Calculated properties

compound  symmetry  case  method  remark  result  experimental value
Ti2NbN3  C2/m, monoclinic  C2/m order with 44% unlike pairs  rev-vdW-DF2  -  near-Fermi-level density of states (DOS, window half-width ≈ 0.4 eV) 0.412 states/eV per atom  -
Ba3ZrTi2Se9  P4mm, tetragonal  +1.2% biaxial strain in the (100) plane  SevenNet-0 (machine-learned potential)  -  cell volume per atom 28.3 Å³ per atom  -
GeSi2N4  Pm, monoclinic  -  DFT-PBE  -  calculated band gap Eg 3.71 eV  -
CdZn3S2Se2  P3m1, trigonal  at 8 GPa  DFT-PBE  -  cell volume per atom 20.8 Å³ per atom  -
Sr2MgWO6  I4/m, tetragonal  -3% biaxial strain in the (001) plane  DFT-r2SCAN  doubtful  electron effective mass 1.30 m_e  -
CuAu-I ordered InGaAs2  -  -  DFT-r2SCAN  without LO-TO splitting  maximum zone-center phonon frequency (no LO-TO splitting) 249 cm^-1  -
LaYAl2O6  R32, rhombohedral  -1.6% biaxial strain in the (0001) plane  MACE-MPA-0 (machine-learned potential)  -  energy relative to the unstrained structure 7.914 meV atom⁻¹; average in-plane normal stress (+ tensile, − compressive) -7.457 GPa  -
GeBi4Te7  P-3m1, trigonal  -0.5% uniaxial strain along [0001]  rev-vdW-DF2  -  energy relative to the unstrained structure 0.131 meV atom⁻¹; uniaxial normal stress (compression negative) -0.147 GPa  -
KLi3GeO4  P-1, triclinic  -  DFT-r2SCAN  -  calculated band gap Eg 4.33 eV  -
Pb2Cd  I4/mmm  -  DFT-PBE  -  ⟨vF⟩ 10.50 10⁵ m/s  -
MoVS2Se2  P3m1  -  DFT (LDA)  -  maximum atom-resolved spin moment 0.577 μ_B  -
SrZrO3  Pnma  +1.5% biaxial strain in the (001) plane  DFT-PBEsol  -  unit-cell parameter a 5.903 Å; lattice parameter b 8.285 Å; c lattice constant 5.687 Å; theoretical density 5.417 g cm⁻³; average nearest-neighbour interatomic distance 2.182 Å; shortest O nearest-neighbour distance 2.095 Å  SrZrO3 (perovskite, Pnma): a = 4.101 Å (on the paper's own axes); unstrained SrZrO3 (Pnma): density = 5.48 g/cm³
In3GaSe3S  P3m1, trigonal  -3% biaxial strain in the (0001) plane  B3LYP  -  calculated band gap Eg 2.18 eV  -
WVS3Se  P3m1, trigonal  +2% uniaxial strain along [11-20]  HSE03  -  magnetic moment 0.17 μB/atom  -
AlB3N2As2  P3m1, trigonal  -  rev-vdW-DF2  -  near-Fermi-level density of states (DOS, window half-width ≈ 0.2 eV) 0.174 states/eV per atom  -
YFe3GaBi  P-6m2, hexagonal  -  DFT-PBEsol  not the ground state  magnetic moment 0.90 μB/atom  -